First-principles data

regular C-C bond with added F near the interface of SiO2 on the polar faces of 4H-SiC (model 4), depth 1.1 Å in the 4H-SiC, SiO2 on Si-face (0001), interface 1; r2SCAN (remark: one site in one model; the passivant doesn't stay bonded at the defect; the defect moves or rebonds away from this site; its depth differs with its charge; the same calculation in HSE06 missed its lab check); Et − Ev (+1/-1), 4H-SiC 0.85 eV
C at an interstitial site near the interface between (0001)-oriented 4H-SiC and its Al2O3 overlayer, 3.1 Å into a-Al2O3 from interface 1 (Si-face 4H-SiC(0001)/Al2O3), coordinated by 1 Al and 2 O in charge state +2, by 4 Al in charge state -4; HSE06 (remark: one site in one model; a metastable level; this method missed its lab check); Et − Ev (0/-1), 4H-SiC 1.85 eV; 0/-1 charge-transition level with respect to the 4H-SiC CBM, positive below it 1.28 eV; thermodynamic charge-state transition energy (0/-1) measured from the valence band top of amorphous Al2O3 3.75 eV; E_CBM(a-Al2O3) − ε(0/-1) 1.69 eV